Computed values

Mo(110), with half a layer of O in threefold hollows (2×1), one impact of a neutral 25 eV Kr atom, incident along the normal, aimed at a point 0.1 Å from the highest Mo atom, on a line that passes 1.77 Å from O 1.1 Å above the top and 1.78 Å from O 1.1 Å above the top, slab at 0 K, depths below the host's highest atom, negative above it; r2SCAN molecular dynamics (remark: one trajectory, not a mean); kinetic energy (KE) of the substrate atoms at a simulation time of 63.2 fs 11.60 eV; kinetic energy (KE) of the substrate atoms at a simulation time of 87.2 fs 10.50 eV; kinetic energy (KE) of the substrate atoms at a simulation time of 111.2 fs 7.46 eV; kinetic energy (KE) of the substrate atoms at a simulation time of 135.2 fs 5.21 eV; kinetic energy (KE) of the substrate atoms at a simulation time of 183.2 fs 6.28 eV; kinetic energy (KE) of the substrate atoms at a simulation time of 207.2 fs 9.43 eV
perovskite BaTiO<sub>3</sub>:K,Ta with 4 K_Ba and 4 Ta_Ti per 8 formula units, single SQS, fully relaxed, space group Cc, pseudocubic a ≤ b ≤ c; DFT-PBEsol (remark: the same calculation in PBEsol on the r2SCAN+rVV10 structure missed its lab check); electronic dielectric constant along a 5.65; ion-clamped dielectric constant along b 5.52; clamped-ion dielectric constant in the c direction 5.52
additional Sn atom in carbon-doped oxide (SiCOH) with one methyl per Si atom, total cell charge 0, mean over cells of the lowest-energy site; DFT (r2SCAN) (remark: this method missed its lab check; the glass is a bond-switching model); distance between Sn and the closest atom 1.79 angstrom
P-4m2 GaAlAs<sub>2</sub> with 6.8×10²⁰ Se atoms/cm³ occupying 3.12% of the As positions, non-SOC calculation, ordered alloy host at its undoped r2SCAN lattice constants, periodic neutral impurity array; TASK on r2SCAN geometries (remark: not checked against measurements); energy shift on doping of the lowest component of the split conduction band minimum -0.142 eV; spectral weight of the lowest CBM-derived level 43 %; energy shift on doping of the second-lowest component of the split conduction band minimum -0.053 eV; unfolding weight of the second CBM sublevel in order of increasing energy 49 %
reaction NiCp(NO)* → Ni(cyclo[CCHCHCHCH])(NO)* + H* on Ni/Si-terminated NiSi(111) precovered with 1.9 (Cp) per nm², periodic surface cell of 1.54 square nanometres; RPBE//rev-vdW-DF2; activation energy from the adsorbed reactant 1.66 eV; transition-state energy referenced to the vapor-phase reactant 0.64 eV
freestanding (101)-oriented HfO<sub>2</sub> thin film 8 cation layers thick, cut from the ferroelectric orthorhombic Pca2_1 phase, polar axis along c, under +3% biaxial strain, 1 OH⁻ adsorbed on the positive surface and 1 H⁺ on the negative surface per 39 Å² cell; r2SCAN+rVV10 (remark: not checked against measurements; the bare film is only metastable); reaction energy relative to the bare film per pair of charges added to the surfaces, with uptake of H<sub>2</sub>O (negative if favorable) -2.904 eV
α-Al<sub>2</sub>O<sub>3</sub>(0001) after hydroxylation, with 5.1 OH/nm² in terminal and 5.1 OH/nm² in bridging positions, N atom (in C6H8N, which has no bond to the surface; bonded to 3 H and C; donating 3 H bonds to O) of reacted aniline (turned into C6H8N (with H from the slab, with no bond to the surface)), surface coverage 0.73 nm⁻²; PBEsol ΔSCF on r2SCAN+rVV10 geometries (remark: not checked against measurements; other products may be lower); N 1s binding energy shift relative to N bonded to 2 H and C in gas-phase aniline 1.38 eV
*N<sub>2</sub>O → *N<sub>2</sub> + *O on CH<sub>2</sub>CHCHCH<sub>2</sub>*-precovered Ru(0001), 2.0 CH<sub>2</sub>CHCHCH<sub>2</sub>* nm⁻², periodic surface cell of 1.02 square nanometres; rev-vdW-DF2 (remark: not checked against measurements); reaction energy at infinite separation of the adsorbed species -2.68 eV